UCuGe in P-6m2 by r²SCAN => spontaneous magnetization 0.59 T, DOS spin polarization at E_F 93 %
Na4MnO4 in No. 2 by r2SCAN+U => spontaneous magnetization 0.29 T
KHgPd2F8 in No. 2 by r²SCAN => spontaneous magnetization 0.063 T, DOS spin polarization at E_F -100 %
KBeCrTe3 in No. 63 by r2SCAN+rVV10 => spontaneous magnetization 0.21 T, DOS spin polarization at E_F 80 %
TlBe2CrF8 in R-3 by r2SCAN+U => spontaneous magnetization 0.22 T
Rb2TlCeCl6 in P21/c by r2SCAN+U => spontaneous magnetization 0.033 T
MnFe7 in No. 229 by r²SCAN => spontaneous magnetization 2.67 T, DOS spin polarization at E_F -57 %
Cs4CaPu3O12 in No. 148 by r2SCAN+U => spontaneous magnetization 0.20 T
Ba3ZnIrO6 in No. 15 by r²SCAN => spontaneous magnetization 0.068 T
Li3Ni3FeO8 in No. 2 by r2SCAN+U => spontaneous magnetization 0.43 T
BaMg2NiIn in No. 123 by r²SCAN => spontaneous magnetization 0.081 T, DOS spin polarization at E_F 18 %
Gd5C2Cl9 in No. 14 by r2SCAN+rVV10 => spontaneous magnetization 0.20 T
TlIrF6 in No. 148 by r²SCAN => spontaneous magnetization 0.19 T
TlCeBr6 in No. 148 by r2SCAN+rVV10 => spontaneous magnetization 0.041 T, DOS spin polarization at E_F -17 %
MoFe5Pt6 in No. 71 by r²SCAN => spontaneous magnetization 1.09 T, DOS spin polarization at E_F -24 %
Na3Li2UO6 in No. 12 by r²SCAN => spontaneous magnetization 0.085 T, DOS spin polarization at E_F -98 %
Co2Ni4Pt3 in No. 12 by r²SCAN => spontaneous magnetization 0.87 T, DOS spin polarization at E_F -69 %
K3Sr3OsO8 in R-3m by r²SCAN => spontaneous magnetization 0.043 T, DOS spin polarization at E_F 100 %
ZrCo4Ni in F-43m by r²SCAN => spontaneous magnetization 1.01 T, DOS spin polarization at E_F -67 %
Sc6Ag2CO in No. 225 by r²SCAN => spontaneous magnetization 0.16 T, DOS spin polarization at E_F -58 %
Sc3Co6Si2 in No. 229 by r²SCAN => spontaneous magnetization 0.51 T, DOS spin polarization at E_F -9 %
AgCr3O9 in No. 20 by r2SCAN+U => spontaneous magnetization 0.059 T, DOS spin polarization at E_F 100 %
K2CeScS4 in No. 10 by r2SCAN+rVV10 => spontaneous magnetization 0.057 T
TlGeVBr6 in P312 by r2SCAN+U+rVV10 => spontaneous magnetization 0.081 T